Simulation summary

crystal  case  functional  remark  total electron-impact ionization cross section at 10 eV [Å²]  total electron-impact ionization cross section at 12 eV [Å²]  total electron-impact ionization cross section at 15 eV [Å²]  total electron-impact ionization cross section at 20 eV [Å²]  total electron-impact ionization cross section at 30 eV [Å²]  total electron-impact ionization cross section at 50 eV [Å²]
gaseous TaPhF4  name: tetrafluoro(phenyl)tantalum  binary-encounter-Bethe (BEB) theory on Hartree-Fock orbitals with an ωB97M-V threshold  not checked against measurements; Hartree-Fock's electronic state may differ from DFT's  0.0475  0.645  1.72  4.40  10.1  15.7
gaseous FeH(CO)  name: carbonylhydridoiron  binary-encounter-Bethe (BEB) theory on Hartree-Fock orbitals with an ωB97M-V threshold  not checked against measurements; Hartree-Fock's electronic state may differ from DFT's  0.116  0.373  1.00  2.18  4.09  5.71
gaseous cyclohexene  -  binary-encounter-Bethe (BEB) theory on Hartree-Fock orbitals with an ωB97M-V threshold  not checked against measurements  0.185  0.569  1.80  4.87  9.63  13.7
gaseous HfCl2(NH2)2  name: diamidodichlorohafnium  binary-encounter-Bethe (BEB) theory on Hartree-Fock orbitals with an ωB97M-V threshold  not checked against measurements; Hartree-Fock's electronic state may differ from DFT's  0.00719  0.306  1.92  5.49  10.2  14.0
gaseous SiFI3  name: fluorotriiodosilane  binary-encounter-Bethe (BEB) theory on Hartree-Fock orbitals with an ωB97M-V threshold  not checked against measurements  0.0642  1.32  4.55  9.06  14.4  17.7
gaseous WH4  name: tungsten tetrahydride  binary-encounter-Bethe (BEB) theory on Hartree-Fock orbitals with an ωB97M-V threshold  not checked against measurements; Hartree-Fock's electronic state may differ from DFT's  0.147  0.429  1.54  3.57  5.87  7.24
gaseous InCl2(NC4H8)  name: dichloro(pyrrolidino)indium  binary-encounter-Bethe (BEB) theory on Hartree-Fock orbitals with an ωB97M-V threshold  not checked against measurements  0.251  0.579  2.60  7.25  13.9  19.8
gaseous RuCl(NH2)  name: amidochlororuthenium  binary-encounter-Bethe (BEB) theory on Hartree-Fock orbitals with an ωB97M-V threshold  not checked against measurements; its ionization threshold is unsure; Hartree-Fock's electronic state may differ from DFT's  0.175  0.602  2.04  4.49  7.73  10.3
gaseous SeH(tBu)  name: (tert-butyl)hydridoselenium  binary-encounter-Bethe (BEB) theory on Hartree-Fock orbitals with an ωB97M-V threshold  not checked against measurements  0.393  1.04  2.50  5.89  10.7  14.5
gaseous SiClI2  name: chlorodiiodosilyl radical  binary-encounter-Bethe (BEB) theory on Hartree-Fock orbitals with an ωB97M-V threshold  not checked against measurements  0.271  1.36  4.09  8.31  13.1  16.0
gaseous InCl2(NMe2)  name: dichloro(dimethylamido)indium  binary-encounter-Bethe (BEB) theory on Hartree-Fock orbitals with an ωB97M-V threshold  not checked against measurements  0.247  0.578  2.21  6.03  11.4  16.0
gaseous Ge(OAc)2  name: bis(acetato)germanium  binary-encounter-Bethe (BEB) theory on Hartree-Fock orbitals with an ωB97M-V threshold  not checked against measurements  0.0833  0.391  1.25  4.05  9.31  14.3
gaseous RuOI2  name: diiodooxoruthenium  binary-encounter-Bethe (BEB) theory on Hartree-Fock orbitals with an ωB97M-V threshold  not checked against measurements; Hartree-Fock's electronic state may differ from DFT's; a ground state's spin is unsure  0.204  1.25  3.73  7.31  11.7  14.7
gaseous MoHCl4  name: tetrachlorohydridomolybdenum  binary-encounter-Bethe (BEB) theory on Hartree-Fock orbitals with an ωB97M-V threshold  not checked against measurements; Hartree-Fock's electronic state may differ from DFT's  0.0664  0.221  1.46  5.44  10.8  15.2
gaseous GeCl3(acac)  name: (acetylacetonato)trichlorogermane  binary-encounter-Bethe (BEB) theory on Hartree-Fock orbitals with an ωB97M-V threshold  not checked against measurements  0.0362  0.414  2.57  7.66  15.6  22.8
gaseous ZnMeEt  name: ethyl(methyl)zinc  binary-encounter-Bethe (BEB) theory on Hartree-Fock orbitals with an ωB97M-V threshold  not checked against measurements  0.166  0.573  1.68  4.27  7.94  11.0
gaseous TeEtF  name: ethylfluorotellurium  binary-encounter-Bethe (BEB) theory on Hartree-Fock orbitals with an ωB97M-V threshold  not checked against measurements  0.472  1.12  2.19  4.40  7.71  10.4
gaseous Et2S2  name: diethyl disulfide  binary-encounter-Bethe (BEB) theory on Hartree-Fock orbitals with an ωB97M-V threshold  not checked against measurements  0.370  1.20  3.02  7.08  12.9  17.4
gaseous AsCl2  name: arsenic dichloride  binary-encounter-Bethe (BEB) theory on Hartree-Fock orbitals with an ωB97M-V threshold  not checked against measurements  0.153  0.409  1.55  4.05  7.20  9.53
gaseous RuH2(CO)3  name: tricarbonyldihydridoruthenium  binary-encounter-Bethe (BEB) theory on Hartree-Fock orbitals with an ωB97M-V threshold  not checked against measurements; Hartree-Fock's electronic state may differ from DFT's  0.116  0.541  1.72  3.87  8.10  12.0
gaseous SiPh(OMe)  name: methoxo(phenyl)silicon  binary-encounter-Bethe (BEB) theory on Hartree-Fock orbitals with an ωB97M-V threshold  not checked against measurements  0.764  1.99  4.07  8.08  14.2  19.2
gaseous SnMe3(CH2tBu)  name: trimethyl(neopentyl)tin  binary-encounter-Bethe (BEB) theory on Hartree-Fock orbitals with an ωB97M-V threshold  not checked against measurements  0.169  0.932  3.03  9.11  17.8  24.7
gaseous SeH(NEtMe)  name: (ethylmethylamido)hydridoselenium  binary-encounter-Bethe (BEB) theory on Hartree-Fock orbitals with an ωB97M-V threshold  not checked against measurements  0.277  0.950  2.40  5.57  10.2  13.9
gaseous AuMe(CO)  name: carbonyl(methyl)gold  binary-encounter-Bethe (BEB) theory on Hartree-Fock orbitals with an ωB97M-V threshold  not checked against measurements; Hartree-Fock's electronic state may differ from DFT's  0.0887  0.415  1.43  3.65  7.12  10.2